r2SCAN meta-GGA run on monoclinic NbCuTe2 (P21/m, No. 11) finished: highest phonon frequency = 253 cm-1, mean phonon frequency = 141 cm-1, Debye temperature of the mean phonon frequency = 270 K, widest phonon gap = 13 cm-1, zero point energy = 26.2 meV/atom, isochoric specific heat at 298 K = 0.232 J/(g K)